clean anatase (101) face of TiO2, reaction Zr(NMe2)4 → Zr(NMe2)3* + NMe2* (dissociative adsorption), 1.16 nm² cell
functional: r²SCAN+rVV10
remark: crowded by its periodic images; the saddle covers only a later part of the step; charges from the smooth valence density
Bader charge on the reacting Ti atom in the transition state: 2.30 e
Bader charge on the reacting O atom in the transition state: -1.24 e
Bader charge on the reacting Zr atom in the transition state: 2.45 e
Bader charge on the reacting N atom in the transition state: -1.25 e